Within revTPSS, VMoIr$_{6}$ (space group #225) is found to have a N(E) within ~0.4 eV of E$_{F}$ of 0.763 states/eV per atom. Within DFT-HSE06, ScAl$_{3}$AsS$_{3}$ (space group #71) is found to have a N(E) within ~0.4 eV of E$_{F}$ of 0.399 states/eV per atom and a highest zone-center phonon frequency of the computed cell of 312.1 1/cm. Ti2CB (space group P-3m1) was studied in DFT-HSE06, where its N(E) within ~0.4 eV of E$_{F}$ equals 0.280 states/eV per atom. PdPtAu$_{2}$Cu$_{2}$In$_{2}$ (space group #21) was studied in AM05, where its N(E) within ~0.4 eV of E$_{F}$ equals 0.327 states/eV per atom. TiAlNb$_{2}$O$_{8}$ (space group #21) was studied in TM, where its N(E) within ~0.4 eV of E$_{F}$ equals 0.522 states/eV per atom. Within r²SCAN+rVV10, ordered PbBe$_{2}$S$_{1.5}$Se$_{1.5}$ (space group #156) is found to have a N(E) within ~0.4 eV of E$_{F}$ of 0.208 states/eV per atom. Within DFT-r2SCAN, Sc$_{6}$N$_{3}$S$_{2}$O (space group #12) is found to have a N(E) within ~0.4 eV of E$_{F}$ of 0.296 states/eV per atom. Within rev-vdW-DF2, Nb8AsP7 (space group Cmm2) (at 12 GPa) is found to have a N(E) within ~0.4 eV of E$_{F}$ of 0.241 states/eV per atom. V6WO12 (space group R-3) was studied in DFT-PBEsol, where its N(E) within ~0.4 eV of E$_{F}$ equals 0.596 states/eV per atom and its spin polarisation near the Fermi level equals 81.81 %. Within DFT-r2SCAN, Lu$_{3}$ScB$_{8}$ (space group #191) (+2% biaxial strain in (11-20), no Poisson relaxation) is found to have a N(E) within ~0.4 eV of E$_{F}$ of 0.271 states/eV per atom, a strain-induced change in total energy of 12.74 meV/atom and a mean biaxial stress (tension positive) of 8.934 GPa. Within r²SCAN+SOC, Ba$_{4}$Mg$_{2}$CuAuSn$_{4}$ (space group #44) is found to have a N(E) within ~0.4 eV of E$_{F}$ of 0.674 states/eV per atom. Within TM, Sc$_{3}$Zr$_{2}$TiCo$_{6}$ (space group #65) is found to have a N(E) within ~0.4 eV of E$_{F}$ of 0.487 states/eV per atom, a spin polarisation near the Fermi level of 49.98 % and a max. atomic spin moment m$_{s}$ of 0.994 μ_B.